Task: estimate the rigid-ion Morse (force field) result for orthorhombic Ge2 O8 Si1 Sn1 (Cmm2, #35).
Answer: lowest q = 0 optical phonon frequency ν_opt (minus sign if imaginary) 132.9 cm⁻¹

Task: estimate the PBE result for trigonal B2 N1 P1 (P3m1, #156) (ε_biax = +2% in the (112̄0) plane, all other strains zero).
Answer: lowest q = 0 optical phonon frequency ν_opt (minus sign if imaginary) 281.4 cm⁻¹

Q: What does PET-OMat-S (machine-learned potential) give for Sc2GaN3 (Immm) (+2.4% uniaxial strain along [100])?
A: The lowest q = 0 optical phonon frequency ν_opt (minus sign if imaginary) is 106.4 cm⁻¹.

Task: estimate the MACE-MPA-0 (machine-learned potential) result for hcp Cu (P63/mmc) (+2% biaxial strain in the (11-20) plane).
Answer: lowest q = 0 optical phonon frequency ν_opt (minus sign if imaginary) 89.98 cm⁻¹

Task: estimate the PBE result for rhombohedral GeTe (-2% (0001) biaxial strain).
Answer: lowest q = 0 optical phonon frequency ν_opt (minus sign if imaginary) 112.7 cm⁻¹

Q: What does LDA give for molybdomenite (PbSeO₃) (+1.6% (001) biaxial strain)?
A: The lowest q = 0 optical phonon frequency ν_opt (minus sign if imaginary) is 49.84 cm⁻¹.

Task: estimate the PET-MAD-S 1.6 (machine-learned potential) result for TaNbC2 (P4/mmm).
Answer: lowest q = 0 optical phonon frequency ν_opt (minus sign if imaginary) 28.79 cm⁻¹

Q: What does r2SCAN+D3(BJ) give for BiTeCl (P63mc)?
A: The lowest q = 0 optical phonon frequency ν_opt (minus sign if imaginary) is 19.02 cm⁻¹.

Task: estimate the MACE-MPA-0 (machine-learned potential) result for tetragonal lead titanium tin oxide (Pb₂TiSnO₆) (P4mm, #99).
Answer: lowest q = 0 optical phonon frequency ν_opt (minus sign if imaginary) -92.98 cm⁻¹

Q: What does PET-OMat-S (machine-learned potential) give for hexagonal ThZn₂ intermetallic (P6/mmm, #191)?
A: The lowest q = 0 optical phonon frequency ν_opt (minus sign if imaginary) is 101.0 cm⁻¹.

Task: estimate the PET-OMAD-S (machine-learned potential) result for rhombohedral Ge7 Si3 (R3m, #160).
Answer: lowest q = 0 optical phonon frequency ν_opt (minus sign if imaginary) 45.96 cm⁻¹

Task: estimate the LDA result for tetragonal cadmium zinc telluride (CdZnTe₂) (P4̄m2, #115).
Answer: lowest q = 0 optical phonon frequency ν_opt (minus sign if imaginary) 38.21 cm⁻¹

Task: estimate the PET-OMat-S (machine-learned potential) result for orthorhombic C1 Pb1 Si1 Sn1 (Pmm2, #25).
Answer: lowest q = 0 optical phonon frequency ν_opt (minus sign if imaginary) 44.54 cm⁻¹

Q: What does PBEsol give for orthorhombic RuB₂ (+2% strain applied along the [001] axis)?
A: The lowest q = 0 optical phonon frequency ν_opt (minus sign if imaginary) is 137.9 cm⁻¹.

Q: What does GFN1-xTB (tight binding) give for orthorhombic gallium aluminum arsenide (Ga₃AlAs₄) (Amm2, #38)?
A: The lowest q = 0 optical phonon frequency ν_opt (minus sign if imaginary) is 42.77 cm⁻¹.

Q: What does PBEsol give for hexagonal HfZr intermetallic (P6̄m2, #187) (ε_biax = -4.5% in the (0001) plane, all other strains zero)?
A: The lowest q = 0 optical phonon frequency ν_opt (minus sign if imaginary) is 65.70 cm⁻¹.

Task: estimate the Tersoff (force field) result for 4H-SiC (P63mc).
Answer: lowest q = 0 optical phonon frequency ν_opt (minus sign if imaginary) 235.6 cm⁻¹

Q: What does PBEsol give for tetragonal hafnium zirconium titanium sulfide (HfZrTi₂S₈) (P422, #89)?
A: The lowest q = 0 optical phonon frequency ν_opt (minus sign if imaginary) is -79.10 cm⁻¹.

Task: estimate the PBE result for LuSiGeNbO8 (I-4m2) (at 4 GPa).
Answer: lowest q = 0 optical phonon frequency ν_opt (minus sign if imaginary) 92.31 cm⁻¹, mean electronic dielectric constant ε_∞ 4.659, orientationally averaged refractive index in the long-wavelength limit 2.158 and refractive index difference n_e − n_o 0.088

Task: estimate the SevenNet-l3i5 (machine-learned potential) result for tetragonal copper cadmium zinc oxide (Cu₂CdZnO₄) (P4/mmm, #123).
Answer: lowest q = 0 optical phonon frequency ν_opt (minus sign if imaginary) 94.96 cm⁻¹

Q: What does LDA give for Au2BiGaO4 (P-3m1)?
A: The lowest q = 0 optical phonon frequency ν_opt (minus sign if imaginary) is 30.47 cm⁻¹.

Q: What does PBE+D3(BJ) give for tetragonal C3 Ge1 Sn4 (P4̄m2, #115)?
A: The lowest q = 0 optical phonon frequency ν_opt (minus sign if imaginary) is 53.26 cm⁻¹.

Task: estimate the PBEsol result for Cu2InAlO4 (P2/m).
Answer: lowest q = 0 optical phonon frequency ν_opt (minus sign if imaginary) 53.83 cm⁻¹

Q: What does PET-OMAD-S (machine-learned potential) give for tetragonal Ba5 Br8 Cl2 (P4/n, #85)?
A: The lowest q = 0 optical phonon frequency ν_opt (minus sign if imaginary) is 37.62 cm⁻¹.